First-principles data

r²SCAN run on YGaAl2 [Cmcm, no. 63] finished: g(E_F) = 0.61 per eV per atom
r²SCAN run on La4Mg3Co2 [P2/m, no. 10] finished: g(E_F) = 0.82 per eV per atom